Computed values

HSE06 on r2SCAN+rVV10 geometries run on heterostructure of monolayer PtS2 on polar monolayer α-In2Se3, 2×2 on √3×√3 cells, rotated by 30°, the polar layer strained to fit, as the polar layer's dipole switches from away from PtS2 to toward it (remark: not checked against measurements) finished: mean electrostatic potential shift Δφ at the atoms of PtS2 minus that at the atoms of the polar layer = 1.341 V